| crystal | symmetry | case | method | remark | result |
|---|---|---|---|---|---|
| SiF$_{3}$CH$_{3}$* → CH$_{3}$* + SiF$_{3}$* on Ir(111) | - | - | RPBE//rev-vdW-DF2 | a much lower path may exist; DFT didn't follow the whole path | energy of the transition state relative to the gas-phase reactant 1.88 eV |
| Ag_6 on clean α-Al$_{2}$O$_{3}$(0001) | - | most stable cluster geometry obtained, surface reaction not included | rev-vdW-DF2 | the same calculation in r2SCAN+rVV10 missed its lab check; the flat form isn't level | binding energy per atom against isolated adatoms (positive if bound) 1.31 eV; energy to detach one atom as an isolated adatom 2.09 eV; energy per atom relative to the bulk metal 0.80 eV; binding energy per atom against free atoms (positive if bound) 1.96 eV; energy to split into adsorbed clusters of 4 and 2 atoms 1.27 eV; energy to split into adsorbed clusters of 3 and 3 atoms 2.33 eV |
| the gas-phase reaction CuCp(N2) → CuCp + N2 | - | - | CCSD(T)//PBE0-D3(BJ) | - | bond dissociation enthalpy at 298 K 120.2 kJ/mol |
| ZrCl$_{4}$ adsorbed on the bare (0001) facet of Ru | - | undissociated, 0.99 molecules/nm² | vdW-DF2 | - | shortest bond from adsorbate Zr to surface Ru 2.47 Å |
| tetragonal Zr$_{2}$Si | #140 | chlorine displaced off-center from the zirconium lattice site | PBEsol + defect scattering theory | not checked against measurements | residual resistivity in the dilute limit (averaged over directions) 62.8 μΩ cm per at.% |
| O-vacancy defect near the Al$_{2}$O$_{3}$–4H-SiC(0001) interface | - | 3.1 Å deep in a-Al$_{2}$O$_{3}$ on C-face 4H-SiC (000$\bar{1}$), interface 2, 3 Al neighbours | HISS | one site in one model; a lower structure may be missing; the same calculation in HSE06 missed its lab check | transition level above valence band of 4H-SiC (+2/+1) 1.34 eV |
| the reaction Ti(CH3CH(CH3)O)3(NH)* → Ti(CH3CH(CH3)O)2(NH)* + CH3CH(CH3)O* on N/Ti-terminated TiN(100) | - | - | harmonic transition-state theory on RPBE//rev-vdW-DF2 | - | log10 of the forward rate constant in s⁻¹ (200 °C) -0.8; log10 of the forward rate constant in s⁻¹ (300 °C) 1.6; log10 of the forward rate constant in s⁻¹ (400 °C) 3.3; log10 of the backward rate constant in s⁻¹ (300 °C, per site at unit coverages) 1.9 |
| gaseous IrCl3Br | - | name: bromotrichloroiridium | B2GP-PLYP-D3(BJ)//ωB97X-D3(BJ) | a ground state's spin is unsure | electronic energy of the doublet relative to the quartet 0.06 eV |
| diamond cubic Si | #227 | substitutional Tc ($\mathrm{Tc_{Si}}$), energetically preferred configuration in each charge state | HSE06 | - | change in formation energy at a hydrostatic volume change of -1.5% (charge 0) 10 meV; change in formation energy at a hydrostatic volume change of +1.5% (charge 0) -10 meV; change in formation energy at -2% biaxial strain in the (001) plane in the most favourable orientation (charge 0) -39 meV; change in formation energy at +2% biaxial strain in the (001) plane in the most favourable orientation (charge 0) -50 meV; change in formation energy at -1% strain under uniaxial stress along [110] in the most favourable orientation (charge 0) -7 meV; change in formation energy at +1% strain under uniaxial stress along [110] in the most favourable orientation (charge 0) -10 meV |
| gaseous GaMe2(NiPr2) | - | name: (diisopropylamido)dimethylgallium | ωB97M-V//ωB97X-D3(BJ) | not checked against measurements | adiabatic ionization energy 7.01 eV |
| a-HfO$_{2}$ slab with 6.7 surface OH per nm² | - | reaction OH* + nPrCOOH → C4H7O2* + H2O (nPrCOOH = butanoic acid), cell footprint 1.19 nm² | rev-vdW-DF2//r2SCAN+rVV10 | not checked against measurements; one patch of a glass that a learned potential made; other bonds change too | reaction energy (from the separated reactants to the adsorbed products) -1.41 eV; reaction energy (from the separated reactants to the separated products) -0.36 eV; desorption energy of the gaseous product 1.04 eV |
| anatase (TiO$_{2}$) | - | Y on the Ti site ($\mathrm{Y_{Ti}}$), charge +1, spin 1, about D2d symmetry, nucleus: O with 3 Ti at 1.92 to 1.99 Å, 2.68 Å from the atom with the most spin, mean of 8 alike | r2SCAN on HSE06 geometries | a lower, rearranged state exists; in a test radical the isotropic part was over 25% off the all-electron value | isotropic ¹⁷O hyperfine coupling a -5.90 MHz; axial ¹⁷O hyperfine coupling b (A∥ = a + 2b) -3.95 MHz |
| amorphous indium gallium zinc oxide with an atomic ratio of In:Ga:Zn = 2:1:2 | - | O atom (bonded to 3 In and 1 Zn; 3.95 Å from the defect) at an O vacancy holding two H (charge +2; as one H on metal and a hydroxyl; the missing O was bonded to 2 In and 2 Zn; nearest metals In at 2.2 Å, In at 2.6 Å, Zn at 2.7 Å, Zn at 3.0 Å and In at 3.8 Å) | LAK on r2SCAN geometries | such values missed their lab check; a learned potential made the glass; the structure isn't a minimum in HSE06 | quadrupole coupling C_Q of ¹⁷O -1.33 MHz |
| α-cristobalite SiO$_{2}$(101) slab terminated by 2.4 Me3SiO and 2.4 OH groups per nm² of surface | - | N atom (in C2H6N; bonded to 2 C, and to C of the surface) of reacted Sn(NMe2)4 (split into C4H12N2Sn (with no bond to the surface), C2H6N (on Si) and C3H9N (with CH3 from the slab, with no bond to the surface)), 0.61 nm⁻² coverage | PBEsol ΔSCF on r2SCAN+rVV10 geometries | not checked against measurements; one of several forms of this termination; other products may be lower | core-level N 1s binding-energy shift (relative to N bonded to 2 C and Sn in gaseous Sn(NMe2)4) 1.00 eV |
| W in place of one Al atom 1.1 Å below the Al-terminated Al3Ti(110) surface | - | - | BEEF-vdW on rescaled rev-vdW-DF2 geometries | the same calculation in rev-vdW-DF2 missed its lab check on pure metals | substitution energy (W taken from solid W, Al returned to solid Al) 0.93 eV; segregation energy (from the like site 4.0 Å deep, negative if this site is favored) -0.18 eV |
| an O vacancy in amorphous In-Ga-Zn oxide (In:Ga:Zn = 1:3:6) | - | mean over sites, Fermi level at the conduction band minimum, against ½O2 | DD-PBE0 | a learned potential made the glass; not checked against measurements | formation energy (charge +2) 4.83 eV |
| a-Si$_{3}$N$_{4}$ with 4.3 NH$_{2}$/nm² and 4.3 NH/nm² | - | reaction N-H* + HfI4 → N-HfI3* + HI, cell footprint 1.16 nm² | optB88-vdW//r2SCAN+rVV10 | not checked against measurements; its edge-sharing tetrahedra may be unusually reactive; one patch of a glass that a learned potential made; other bonds change too; the slab has a lower form | reaction energy (from the separated reactants to the separated products) -0.98 eV |
| bare Cu(111) | - | C atom (bonded to 2 H, N and C; one of 2 alike) of intact adsorbed ethylenediamine, coverage 1.14 per nm² | r2SCAN on r2SCAN+rVV10 geometries | - | Bader charge of C (ground state) 0.36 e |
| amorphous In-Ga-Zn oxide (In:Ga:Zn = 1:2:1) | - | Ga atom (bonded to 5 O at 1.86 to 2.14 Å), defect-free, quenched sample 2 | r2SCAN with semicore states | such values missed their lab check; a learned potential made the glass | quadrupole coupling C_Q of ⁷¹Ga 13.0 MHz |
| gas-phase reaction Ta(NtBu)(NEtMe)3 + H2 → Ta(NtBu)H(NEtMe)2 + HNEtMe | - | - | PBE0-D3(BJ) | - | magnitude of the transition state's imaginary frequency 1076 cm-1; H-H distance in the transition state (breaking bond) 0.978 Å; Ta-N distance in the transition state (breaking bond) 2.135 Å; N-H distance in the transition state (forming bond) 1.382 Å; Ta-H distance in the transition state (forming bond) 2.058 Å |
| gas-phase dissociative electron attachment e⁻ + ZrMeCl2 → ZrMeCl⁻ + Cl | - | - | PBE0-D3(BJ)//ωB97X-D3(BJ) | not checked against measurements | thermochemical threshold energy at 0 K 4.42 eV |
| oxygen vacancy near the a-HfO$_{2}$/a-InGaZn$_{4}$O$_{7}$ interface | - | 0.1 Å into the amorphous InGaZn4O7 from interface 2, total charge +1, reaction: H in the O vacancy → the vacancy + H on a nearby anion | r2SCAN | one path at one site in one model; only H's modes are counted; not checked against measurements | zero-point correction to the forward barrier (with hydrogen) -0.073 eV; zero-point correction to the forward barrier (with deuterium) -0.052 eV; zero-point correction to the reverse barrier (with hydrogen) -0.158 eV; zero-point correction to the reverse barrier (with deuterium) -0.112 eV; zero-point correction to the reaction energy (with hydrogen) 0.085 eV; zero-point correction to the reaction energy (with deuterium) 0.060 eV |
| tetragonal TaAl$_{3}$ | #139 | (001) surface, D022 structure, 17.0 Å slab, relaxed in the 1×1 cell, cut between atomic planes 2.12 Å apart, with Al outermost on one side and Ta and Al on the other, on the side cut with Al outermost, for the Ta atom 2.07 Å below the outermost atom | r2SCAN | - | outward displacement from the bulk site 0.03 Å; lateral displacement from the bulk site 0.00 Å; Bader charge -1.38 e; shortest Ta-Al distance 2.711 Å |
| inward hopping of O atoms at the Al$_{3}$Sc(111) surface with Al/Sc termination | - | 1.1 oxygen atoms nm⁻², surface to subsurface (depth ≤ 2.15 Å), most stable site in each region | BEEF-vdW on rescaled rev-vdW-DF2 geometries | not checked against measurements | overall barrier (without zero-point energy) 1.63 eV |
| pair of neutral Na and Cu atoms in vacuum | - | lowest potential curve found, separated-atom asymptote set to zero | scalar-relativistic r2SCAN | not checked against measurements | interaction energy (0.15 Å apart) 10723.9 eV; interaction energy (0.2 Å apart) 6121.9 eV; interaction energy (0.25 Å apart) 3894.9 eV; interaction energy (0.3 Å apart) 2577.5 eV; interaction energy (0.35 Å apart) 1730.5 eV; interaction energy (0.4 Å apart) 1197.3 eV |
| amorphous indium gallium zinc oxide with an atomic ratio of In:Ga:Zn = 2:1:1 | - | Ga atom (bonded to 4 O; 3.81 Å from the defect) at interstitial H (charge -1; as a hydroxyl; nearest metals Ga at 2.4 Å, In at 2.7 Å, In at 2.7 Å, In at 2.8 Å and In at 2.8 Å) | r2SCAN | such values missed their lab check; a learned potential made the glass; metals trap two of the electrons, and in HSE06 such forms are almost never as stable as charge +1 | quadrupole coupling C_Q of ⁷¹Ga -20.8 MHz; field-gradient asymmetry η 0.56 |
| amorphous indium gallium zinc oxide with an atomic ratio of In:Ga:Zn = 3:2:1 | - | O atom (bonded to 2 In and 1 Ga at 1.80 to 2.17 Å), non-defective cell, melt-quench realization 1 | LAK on r2SCAN geometries | such values missed their lab check; a learned potential made the glass | quadrupole coupling C_Q of ¹⁷O 5.23 MHz |
| Al-substituting P at the [001] symmetric tilt Σ5 (310) grain boundary in CsCl-type NiAl | - | one segregated atom for every 0.78 nm² of boundary | r2SCAN | not checked against measurements; the host has moments that may be an artifact | Rice-Wang change in the work of separation per solute atom (negative if embrittling) (solute at its most stable site on either fracture surface) -0.70 eV; change in the work of separation per area (solute at its most stable site on either fracture surface) -0.14 J/m²; free-surface segregation energy from a substitutional site in bulk NiAl (negative if bound) (solute at its most stable site on either fracture surface) -1.53 eV |
| gas-phase dissociative electron attachment e⁻ + Si(O)MeF → SiMeF⁻ + O | - | - | B2GP-PLYP-D3(BJ)//ωB97X-D3(BJ) | not checked against measurements | thermochemical threshold energy at 0 K 5.88 eV |
| adsorbed F atom on CoAl(110) with mixed Al–Co termination | - | - | r2SCAN+rVV10//rev-vdW-DF2 | the same calculation in rev-vdW-DF2 missed its lab check on binding energies; the slab's lower magnetic state isn't used | harmonic free energy of adsorption at 10 Pa (200 °C) -3.68 eV; harmonic free energy of adsorption at 10 Pa (300 °C) -3.47 eV; harmonic free energy of adsorption at 10 Pa (400 °C) -3.27 eV |
| gaseous TaCl3 | - | - | ωB97M(2)//PBE0-D3(BJ) | a ground state's spin is unsure | energy of the triplet relative to the broken-symmetry singlet 6.5 kJ/mol |
| Al(N(CH$_{3}$)$_{2}$)Cl$_{2}$ on the Al-terminated γ-TiAl(110) surface | - | - | rev-vdW-DF2 | this method missed its lab check | adsorption energy (negative if bound) -2.45 eV; formation energy (against Al(s), CH4(g), NH3(g), HCl(g) and H2(g)) -2.99 eV |